First-principles data

ordered YSc1.5In0.5N3 in Cm was studied in GGA-PBE, where its ΔH_f equals -1.44 eV/atom.
ZnIn6GeN8 in P3m1 was studied in DFT-LDA (remark: doubtful: it includes the strain energy of another functional's geometry), where its ΔH_f equals -0.35 eV/atom.
Within DFT-LDA, VTa3P4 in Pmm2 (remark: doubtful: it includes the strain energy of another functional's geometry) is found to have a ΔH_f of -0.97 eV/atom.
Within PET-OMAD-S (machine-learned potential), In3GaAl2P6 in P3m1 is found to have a ΔH_f of -0.33 eV/atom.
Rb2KInF6 in Fm-3m was studied in DFT-LDA (remark: doubtful: it includes the strain energy of another functional's geometry), where its ΔH_f equals -3.09 eV/atom.
Within GGA-PBEsol, ordered CGe0.5Si0.5 in R3m is found to have a ΔH_f of 0.08 eV/atom.
Within GGA-PBE, RbSrLaTeO6 in F-43m is found to have a ΔH_f of -2.12 eV/atom.
Within WC, ScCu2InO4 in C2/m (remark: doubtful: it includes the strain energy of another functional's geometry) is found to have a ΔH_f of -1.76 eV/atom.
Within GGA-PBEsol, Cd2Zn3Te5 in R3m is found to have a ΔH_f of -0.37 eV/atom.
ordered Sr0.25Ca0.75MnO3 in Pm was studied in PBE+U, where its ΔH_f equals -2.49 eV/atom.
Within GGA-PBE, Ta2HfNbCo6Ge2 in P3m1 is found to have a ΔH_f of -0.37 eV/atom.
Within GGA-PBE, Ba2RuTaO6 in Fm-3m is found to have a ΔH_f of -2.46 eV/atom.
CdSnO2 in P-6m2 was studied in DFT-LDA (remark: doubtful: it includes the strain energy of another functional's geometry), where its ΔH_f equals -1.25 eV/atom.
Within SCAN, Mn3ZnN in Pm-3m (remark: not the ground state; doubtful) is found to have a ΔH_f of -0.34 eV/atom.
Within PBE+D3(BJ), InGaSe2Te in R3m is found to have a ΔH_f of -0.36 eV/atom.
Within GGA-PBEsol, Pd3Cd3P2 in Pm is found to have a ΔH_f of -0.25 eV/atom.
Within r²SCAN+D3(BJ), Sn5CdO6 in P4mm is found to have a ΔH_f of -1.30 eV/atom.
Within rVV10, TaSnS4 in P-6m2 is found to have a ΔH_f of -0.64 eV/atom.
PdCoGeSi in Pm was studied in r2SCAN meta-GGA (remark: doubtful: it includes the strain energy of another functional's geometry), where its ΔH_f equals -0.37 eV/atom.
Within MS2, CoNiGeSi in Pm (remark: doubtful: it includes the strain energy of another functional's geometry) is found to have a ΔH_f of -0.36 eV/atom.
KTe2O6 in Fd-3m was studied in r2SCAN meta-GGA, where its ΔH_f equals -1.24 eV/atom.
Ag2Se in Cmce was studied in r2SCAN meta-GGA, where its ΔH_f equals -0.09 eV/atom. Experimentally, Ag2Se (P212121) has a formation enthalpy of -9 kcal/mol (298 K).
RbMgInP2 in P-4m2 was studied in GGA-PBEsol, where its ΔH_f equals -0.41 eV/atom.
Mn6PtNi in P4/mmm was studied in MACE-MPA-0 (machine-learned potential), where its ΔH_f equals -0.12 eV/atom.